First-principles data

Y$_4$Co$_2$Ni$_6$SiGe$_7$ (I$\bar{4}$2m, #121) by optPBE-vdW => net spin moment 0.09 Bohr magnetons per atom
Heusler ZrCo$_2$Al, (110) surface plane, 4.2 Å thick film by DFT (LDA) => net spin moment 0.00 Bohr magnetons per atom
TiBiSe$_2$ (P$\bar{6}$m2, #187) by DFT-PBEsol => net spin moment 0.06 Bohr magnetons per atom
SrRuNiO$_6$ (P312, #149), (11$\bar{2}$0) surface plane, 10.0 Å thick film by DFT-PBEsol => net spin moment 0.11 Bohr magnetons per atom